Computed values

| compound | symmetry | method | remark | ΔH_mix relative to ScCdInC2 (P-4m2) and ScCdGaC2 (P-4m2) [meV per atom] |
|---|---|---|---|---|
| Sc2Cd2InGaC4 | I-42m | r²SCAN | doubtful: the cell and its end members may not have kept one structure | -3.864 |